Computed values

Crystal & System & Functional & Remark & Removal energy at the easiest site found, with any ligands taken from the surface [eV] \\
\hline
germanium (111) surface, fully hydrogen-terminated with one H per top Ge atom, after adsorbing 4.8 HCl per nm² & removal of one surface atom as GeCl2(g), 1.25 nm² supercell & rev-vdW-DF2//r2SCAN+rVV10 & not checked against measurements; a rebuilt layer, which a real surface needn't reach; an upper bound & 2.06 \\